With HSE06, we obtain for N_O near the interface of an a-SiO2 layer on a-InGaZnO4 (model #2) (6.4 Å from interface 1 on the amorphous InGaZnO4 side) (remark: one site in one model; the glass itself may hold the carrier; includes a wider rearrangement of the stack; an unsure charge correction; this method missed its lab check) a transition level above valence band of amorphous InGaZnO4 (+4/-1) of 1.69 eV.